Calculated properties

| Formula | Space group | Case | Theory | Remark | Result | observed |
|---|---|---|---|---|---|---|
| CsCl-type RuSi | - | - | DFT-r2SCAN | - | ρ 8.67 g/cc; ΔE vs. competing phases 10 meV atom⁻¹; cohesive energy (E_coh) 6.13 eV atom⁻¹; D(E_F) 0.12 per eV per atom | density = 8.5 g/cm³ (β, B2) |
| Zr2NiGe2 | C2/m | - | G0W0 from r²SCAN | - | τ_e at 2 eV (G₀W₀) 7.2 fs; inelastic mean free path (IMFP) of 2 eV electrons from G₀W₀ 2.3 nm; inelastic mean free path (IMFP) of 5 eV electrons from G₀W₀ 0.5 nm; G0W0 hole lifetime at 2 eV 5.6 fs; inelastic mean free path (IMFP) of 2 eV holes from G₀W₀ 0.7 nm | - |
| Nd2O2(CN2) | P-3m1 | - | DD-RSH-CAM | 4f levels left out | computed band gap 6.02 eV | - |
| MgHg2CdTe4 | I-42m | - | DFT-r2SCAN | - | ρ 6.22 g/cc; ΔE vs. competing phases 10 meV atom⁻¹; cohesive energy (E_coh) 2.10 eV atom⁻¹ | - |
| MgAs2 | P21/c | - | r²SCAN+rVV10 | - | E_form -0.37 eV atom⁻¹ | - |
| PtVO4 | I41md | temperature: 300, mass of: Pt, mass: 51.0 | Boltzmann equation in r²SCAN+U, with Pt's mass set to 51 | without scattering by spins | b-axis κ_L at 300 K (r2SCAN+U, phonon BTE, one element's mass altered) 20.83 W/mK; lattice thermal conductivity along the c axis at 300 K (BTE, r2SCAN+U, one element's mass altered) 32.97 W/mK | - |
| NiSiO3 (110) surface | C2/c | - | r²SCAN+U | - | surface energy σ 1.07 J/m^2 | - |
| xenotime-type HoAsO4 | - | - | DFT-r2SCAN | - | ρ 6.53 g/cc; ΔE vs. competing phases -302 meV atom⁻¹ | - |
| Bi2FeO6 | P42/mnm | - | DFT-r2SCAN | - | magnetization M 0.00 μB/atom | - |
| Al2Si2O7 | C2/c | - | DFT-HSE06 | - | computed direct gap E_g^dir 7.25 eV | - |
| KVTeO6 | P-31c | - | DFT-r2SCAN | - | volume 14.9 Å³ per atom | - |
| PdSO4 | C2/c | - | Boltzmann equation in the hybrid HSE06 | - | coherence fraction κ_C/κ_L at 300 K (HSE06, BTE) 3.34 %; anisotropy factor κ_lat(max)/κ_lat(min) at T = 300 K from the BTE with the HSE06 hybrid functional 2.21; lowest principal lattice thermal conductivity (LTC) at 300 K from an HSE06 phonon BTE calculation 4.60 W/mK; mean phonon Γ/ω (HSE06, 300 K) 2.2 %; κ_l,avg (HSE06, T = 300 K) 7.54 W/mK | - |
| FeIrO4 | I41md | - | DFT-r2SCAN | - | magnetization M 0.00 μB/atom | - |
| Cu3HfTe4 | P-43m | - | r²SCAN+rVV10 | - | shear modulus of elasticity 18 GPa; Young modulus 47 GPa | - |
| Fe7Al3 | C2/m | - | r²SCAN+rVV10 | - | bulk elastic modulus 154 GPa | - |
| NdNiGe2 | Cmcm | - | DFT-r2SCAN | 4f levels left out | computed band gap 0.00 eV | - |